Calculated properties

## lithium monosilicide (LiSi) [No. 227]
DFT (PBEsol) results
remark: doubtful
lowest optical phonon frequency at Γ (imaginary shown as negative): -51.56 1/cm

## Ga5AlN6 [No. 156], -3.6% (10-10) biaxial strain, out-of-plane dimension fixed
DFT (PBE) results
lowest optical phonon frequency at Γ (imaginary shown as negative): 75.34 1/cm
orientationally averaged electronic relative permittivity ε_r,∞: 5.403
direction-averaged n(0): 2.324

## Al4N3P [No. 38]
DFT (r2SCAN) results
lowest optical phonon frequency at Γ (imaginary shown as negative): 161.5 1/cm

## In2As3Al3N8 [No. 6]
PET-OMat-S (machine-learned potential) results
lowest optical phonon frequency at Γ (imaginary shown as negative): 39.58 1/cm

## PbAl2ZrO6 [No. 164]
SevenNet-l3i5 (machine-learned potential) results
lowest optical phonon frequency at Γ (imaginary shown as negative): 52.75 1/cm

## zincblende mercuric selenide [No. 216], ε_biax = -1.2% in the (111) plane
PET-MAD-S 1.6 (machine-learned potential) results
lowest optical phonon frequency at Γ (imaginary shown as negative): 113.1 1/cm

## rocksalt strontium sulphide [No. 225], uniaxial [001] strain of +2%
PBEsol+D3(BJ) results
lowest optical phonon frequency at Γ (imaginary shown as negative): 169.1 1/cm

## HfSTe, sheet, +2.25% biaxial strain in its plane
DFT (PBE) results
lowest optical phonon frequency at Γ (imaginary shown as negative): 73.99 1/cm

## SnZn3Zr4O12 [No. 204]
MACE-MPA-0 (machine-learned potential) results
lowest optical phonon frequency at Γ (imaginary shown as negative): -122.2 1/cm

## WMoS2Se2 [No. 160], at a pressure of 3 GPa
PBE+D3(BJ) results
lowest optical phonon frequency at Γ (imaginary shown as negative): 40.27 1/cm

## chalcopyrite ZnSnP2 [I-42d]
PET-MAD-S 1.6 (machine-learned potential) results
lowest optical phonon frequency at Γ (imaginary shown as negative): 87.14 1/cm

## CrCoO3 [R3c]
PET-OMat-S (machine-learned potential) results
remark: not the ground state
lowest optical phonon frequency at Γ (imaginary shown as negative): 238.8 1/cm